Crystal & Space group & System & Theory & Remark & Result & experiment \\
\hline
alpha-cristobalite GaPO$_{4}$ & - & - & MACE-MPA-0 (machine-learned potential) & - & bulk modulus B$_{0}$ 16 GPa & - \\
MoFeSi$_{2}$ & P2$_{1}$, monoclinic & (100) slab, slab thickness = 9.3 Å & vdW-DF-cx & - & net magnetic moment μ 0.26 μ_B/atom & - \\
Al$_{5}$GaTi$_{6}$ & C2/m, monoclinic & neutral vacant aluminum site (site 1 of 3), 36-atom supercell & DFT (r2SCAN) & - & D(E) averaged from about 0.4 eV below to about 0.4 eV above E$_{F}$ 0.795 states/eV per atom & - \\
hcp Au & P63/mmc & - & DFT (PBE) & - & D(E) averaged from about 0.2 eV below to about 0.2 eV above E$_{F}$ 0.304 states/eV per atom; avg. Fermi velocity v$_{F}$ 12.97 10⁵ m/s & - \\
Si6CGe5 & P3m1 & - & GFN1-xTB (tight binding) & - & D(E) averaged from about 0.4 eV below to about 0.4 eV above E$_{F}$ 0.094 states/eV per atom & - \\
CuPt-ordered InP$_{0.5}$As$_{0.5}$ & R3m, rhombohedral & neutral indium-on-phosphorus antisite defect, 28-atom supercell & hybrid DFT (HSE06) & doubtful & net magnetic moment of the simulation cell (spin only) 0.003 μB & - \\
GeSiN$_{2}$O & Cc, monoclinic & (010) slab, slab thickness = 8.6 Å & HSE06@PBE & - & electron affinity χ 3.87 eV & - \\
hexagonal WSi$_{2}$ & - & (0001) slab, slab thickness = 13.3 Å & DFT-LDA & - & electron work function 4.42 eV & WSi2 (I4/mmm): work function 4.62 eV \\